Simulation summary

1. clean titanium (0001) surface, ordered monolayer of the carboxylic acid C13H26O2 (R-COOH → RCOO* + ½ H2, R = dodecyl): optB88-vdW on rev-vdW-DF2 geometries (remark: not checked against measurements; r2SCAN+rVV10's magnetism here may be an artefact; a small difference, which magnifies errors; at one density or more, a carboxylate has bent over, and binds through its carbon too; at one density or more, without spin, though the layer may be magnetic) reaction energy per additional molecule as coverage goes from 3.85 to 4.49 nm⁻² (negative if favourable) -6.4 eV, reaction energy per additional molecule as coverage goes from 4.49 to 5.39 nm⁻² (negative if favourable) -4.3 eV
2. Ge(100)-2×1 saturated with one SH and one H per dimer (SH groups aligned on one side of the row), band of the bend of SH bonded to Ge (the higher in wavenumber of 2 such; one mode per cell) at the reacting site before the step S-H* + HfCl4 → S-HfCl3* + HCl, 1.3 nm² per periodic cell: r2SCAN+rVV10 harmonic frequency 752 cm^-1, harmonic wavenumber after deuteration (H → D) 545 cm^-1
3. polar orthorhombic (Pca21) HfO2 with Sc on 6.25% of the cation sites and Mo on 3.12% of the cation sites, stress-free, one quasi-random Hf29Sc2MoO64 cell, single domain, axis 1 the long one and 3 along the polarization as counted from fluorite: HSE (remark: not checked against measurements) second-order elastic constant C44 95 GPa, second-order elastic constant C55 82 GPa, second-order elastic constant C66 126 GPa
4. reaction cyclo[CH(SiI)CHCHCHCH]* → cyclo[CH(Si)CHCHCHCH]* + I* on Si/Ti-terminated C54-TiSi2(131) (axes a < b < c): harmonic transition-state theory on rev-vdW-DF2 (remark: this method missed its lab check on barriers) log10 of the forward rate coefficient in s⁻¹ at 200 °C 8.9, log10 of the forward rate coefficient in s⁻¹ at 300 °C 9.5, log10 of the forward rate coefficient in s⁻¹ at 400 °C 9.9, log10 of the site-normalized backward rate constant in s⁻¹ at unit coverages, 300 °C 2.1